Calculated properties

| crystal | system | functional | remark | estimated residual outward kinetic energy of MoCl after escape, for a recoil energy of 9.604 eV [eV] | estimated residual outward kinetic energy of MoCl after escape, for a recoil energy of 12.27 eV [eV] |
|---|---|---|---|---|---|
| initially clean Mo(110) with 3.6 Cl atoms added per nm² | recoil ejection of MoCl from the surface, kick along the outward normal to the group MoCl as a whole with ligands that it shared with its neighbours, which has 10 Mo-Mo and 2 Cl-Mo bonds to the surface and whose Mo lies 1.92 Å below the highest atom, 0.84 nm² cell at 0 K | r²SCAN molecular dynamics | not checked against measurements | 0.45 | 3.21 |